DFT results

crystal	symmetry	case	theory	remark	result	measured
HfCu4S4	I-42m, #121	-	PBE	-	density 5.548 g/cm³; mean distance to the nearest neighbour 2.353 Å; lattice constant a 5.565 Å; lattice constant c 10.84 Å; mean distance from the Cu site to its first shell of neighbours 2.435 Å	-
Ta3HfO8	Cmmm, #65	-	PBEsol	-	density 11.47 g/cm³; mean distance to the nearest neighbour 2.143 Å; lattice constant a 7.076 Å; lattice constant b 9.896 Å; lattice constant c 3.513 Å; mean distance from the Ta site to its 4 nearest neighbours 2.144 Å	-
Bi2Ni2S3Se3	R3, #146	-	r²SCAN+rVV10	-	density 6.593 g/cm³; mean distance to the nearest neighbour 2.420 Å; lattice constant a 6.311 Å; lattice constant c 19.02 Å; mean distance from the Bi site to its 4 nearest neighbours 2.842 Å	-
ordered In0.5Ga0.5Se	P4/ncc, #130	-	rev-vdW-DF2	-	density 5.488 g/cm³; mean distance to the nearest neighbour 2.604 Å; lattice constant a 8.184 Å; lattice constant c 6.189 Å; shortest distance from Ga to another atom 2.445 Å	-
Ga3InPSb3	R3m, #160	-	PBE	-	density 5.178 g/cm³; mean distance to the nearest neighbour 2.568 Å; lattice constant a 8.662 Å; lattice constant c 10.66 Å; mean distance from the P site to its 4 nearest neighbours 2.511 Å	-
ordered Mo0.5W0.5Se2	P-6m2, #187	-	PBE+D3(BJ)	-	density 8.326 g/cm³; mean distance to the nearest neighbour 2.532 Å; lattice constant a 3.279 Å; lattice constant c 12.76 Å; mean distance from the W site to its 6 nearest neighbours 2.536 Å	-
cubic perovskite TiEuO3	-	+1% axial strain in the [110] direction	PBE	-	density 6.760 g/cm³; mean distance to the nearest neighbour 2.126 Å; shortest distance from O to its first shell of neighbours 1.960 Å; longest distance from O to its first shell of neighbours 1.971 Å; mean transverse strain -0.266 %	unstrained TiEuO3 (perovskite type, Pm-3m): density = 6.952 g/cm³ (X-ray cell volume)
tetragonal TiPbO3	P4mm, #99	-	PBEsol	doubtful	density 7.925 g/cm³; lattice constant c 4.258 Å	density = 7.9 g/cm³ (single crystal), a = 3.902, c = 4.156 Å (tetragonal perovskite, single crystal, 298 K, neutron diffraction)
SbB5N6	Amm2	-	PBE+D3(BJ)	-	density 3.418 g/cm³; mean distance to the nearest neighbour 1.502 Å; lattice constant a 6.574 Å; lattice constant b 2.603 Å; lattice constant c 14.75 Å; mean distance from the Sb site to its 3 nearest neighbours 1.976 Å	-
Mg	Im-3m, #229	-	PBE	-	density 1.771 g/cm³; mean distance to the nearest neighbour 3.093 Å; lattice constant a 3.572 Å; mean distance from the Mg site to its 8 nearest neighbours 3.093 Å	Mg (P63/mmc): density = 1.738 g/cm³ (at STP)
CsBr	P6_3/mmc, #194	-	PBEsol	-	density 3.060 g/cm³; mean distance to the nearest neighbour 3.527 Å; lattice constant a 6.109 Å; lattice constant c 7.146 Å; shortest distance from Cs to another atom 3.527 Å	CsBr (Pm-3m): density = 4.49 g/cm³
W2NbTaS8	Pm, #6	-	r²SCAN	-	density 6.679 g/cm³; mean distance to the nearest neighbour 2.392 Å; lattice constant a 5.570 Å; lattice constant b 3.275 Å; lattice constant c 12.24 Å; β of the conventional cell 90.06 °	-
B1 MgS	-	-0.5% axial strain in the [001] direction	PBEsol	-	density 2.704 g/cm³; mean distance to the nearest neighbour 2.576 Å; shortest distance from S to its first shell of neighbours 2.576 Å; longest distance from S to its first shell of neighbours 2.592 Å; mean transverse strain 0.107 %	unstrained MgS (Fm-3m): density = 2.68 g/cm³ (pycnometry)
Hf2GeTiO8	Pmm2, #25	-	PBEsol	-	density 8.059 g/cm³; mean distance to the nearest neighbour 1.957 Å; lattice constant a 3.391 Å; lattice constant b 3.507 Å; lattice constant c 10.49 Å; mean distance from the Ge site to its 4 nearest neighbours 1.927 Å	-
GeSiO4	Cc	-	r²SCAN	-	density 3.110 g/cm³; mean distance to the nearest neighbour 1.632 Å; lattice constant a 9.083 Å; lattice constant b 4.840 Å; lattice constant c 8.787 Å; β of the conventional cell 114.4 °	-
Ge2SbScTe5	P3m1, #156	-	rVV10	-	density 5.747 g/cm³; mean distance to the nearest neighbour 2.964 Å; lattice constant a 4.285 Å; lattice constant c 17.26 Å; mean distance from the Sc site to its 6 nearest neighbours 2.982 Å	-
B2 PdMn	-	-	r²SCAN	not the ground state	density 8.882 g/cm³; mean distance to the nearest neighbour 2.696 Å; lattice constant a 3.113 Å; mean distance from the Mn site to its 8 nearest neighbours 2.696 Å	a = 3.16 Å (β, CsCl type, approximate)
Te2MoO9	Cmmm, #65	-	PBEsol	-	density 4.691 g/cm³; mean distance to the nearest neighbour 1.900 Å; lattice constant a 7.257 Å; lattice constant b 12.73 Å; lattice constant c 3.795 Å; mean distance from the Te site to its 6 nearest neighbours 1.912 Å	-
ZrOS	F-43m, #216	-	PBE	-	density 4.812 g/cm³; mean distance to the nearest neighbour 2.499 Å; lattice constant a 5.771 Å; mean distance from the Zr site to its 8 nearest neighbours 2.499 Å	ZrOS (phase not stated): density = 4.87 g/cm³
Mo2Pt2Se5Te3	P3m1, #156	-	PBE+D3(BJ)	-	density 8.768 g/cm³; mean distance to the nearest neighbour 2.592 Å; lattice constant a 3.412 Å; lattice constant c 25.55 Å; mean distance from the Pt site to its 6 nearest neighbours 2.640 Å	-
Zn3Sb2S2Cl8	C2/m, #12	-	PBEsol	-	density 3.756 g/cm³; mean distance to the nearest neighbour 2.460 Å; lattice constant a 12.11 Å; lattice constant b 7.211 Å; lattice constant c 8.851 Å; β of the conventional cell 115.7 °	-
Ca4AsNbS8	C2/m, #12	-	PBE	-	density 2.940 g/cm³; mean distance to the nearest neighbour 2.555 Å; lattice constant a 15.14 Å; lattice constant b 4.824 Å; lattice constant c 9.510 Å; β of the conventional cell 108.0 °	-
BiCdBaF	P4/nmm, #129	-	PBEsol	-	density 7.684 g/cm³; mean distance to the nearest neighbour 2.826 Å; lattice constant a 4.631 Å; lattice constant c 9.629 Å; mean distance from the Bi site to its 4 nearest neighbours 2.984 Å	-
BiRuO3	Pm-3m, #221	-	r²SCAN	-	density 9.632 g/cm³; mean distance to the nearest neighbour 2.140 Å; lattice constant a 3.952 Å; mean distance from the Ru site to its 6 nearest neighbours 1.976 Å	-